r2SCAN ΔSCF on r2SCAN+rVV10 geometries gives a Si atom (bonded to 4 O, and to O of the surface) of intact adsorbed Si(OEt)4 on amorphous InGaZnO4 with 6.9 OH per nm² (coverage 0.86 per nm²) (remark: not checked against measurements; one small patch, and a learned potential made the glass; the surface is metastable, as it has a lower form; partly dissociated, with a bond stretched by over 18%; a bond of the surface opens) a core-level Si 2p3/2 binding-energy shift (relative to Si bonded to 4 O in gaseous Si(OEt)4) of -0.64 eV, an initial-state part of the Si 2p3/2 shift (relative to Si bonded to 4 O in gaseous Si(OEt)4) of 0.53 eV and a final-state (screening) part of the Si 2p3/2 shift (relative to Si bonded to 4 O in gaseous Si(OEt)4) of -1.17 eV.